Calculated properties

| formula | system | theory | remark | reaction barrier measured from the adsorbed reactant [eV] | reverse activation energy relative to the separately adsorbed products [eV] | ΔE_a,app (covered − clean), with gas-phase reference states [eV] |
|---|---|---|---|---|---|---|
| the reaction NH2NH* → NHNH* + H* on Ru(0001) precovered with 9.8 F per nm² | 1.02 nm² cell | r²SCAN+rVV10//rev-vdW-DF2 | the same calculation in rev-vdW-DF2 missed its lab check on clean surfaces' barriers | 2.23 | 1.27 | 0.29 |